Task: estimate the PBEsol result for VHfCSi (space group R3m, rhombohedral) (under an applied pressure of 5 GPa).
Answer: magnetization M 0.09 μB per atom

Q: What does r2SCAN give for SrCaRu2O6 (strontium calcium ruthenium oxide) (space group I-42m, tetragonal) (ε_biax = -2.4% in the (001) plane, all other strains zero)?
A: The magnetization M is 0.40 μB per atom.

Q: What does PBE+D3(BJ) give for V3ReS8 (vanadium rhenium sulfide) (space group P-6m2, hexagonal) (under an applied pressure of 0.5 GPa)?
A: The magnetization M is 0.18 μB per atom.

Task: estimate the PBE+U result for MgAg2CrF7 (magnesium silver chromium fluoride) (space group Imma, orthorhombic).
Answer: magnetization M 0.27 μB per atom

Q: What does PBEsol give for La2RuAlO6 (space group I4/m) (+0.5% biaxial strain in the (001) plane)?
A: The magnetization M is 0.10 μB per atom.

Task: estimate the r2SCAN result for RuCo3Si4 (ruthenium cobalt silicide) (space group R3, rhombohedral) ((0001) in-plane biaxial strain of +2%).
Answer: magnetization M 0.16 μB per atom

Q: What does LDA give for intermetallic Mo2Co2Ni (space group I4/mmm, tetragonal)?
A: The magnetization M is 0.47 μB per atom.

Q: What does PBEsol give for Ni2AgGe (nickel silver germanide) (space group Fm-3m, cubic) (using the Ni2ZnGe cell parameters)?
A: The magnetization M is 0.00 μB per atom.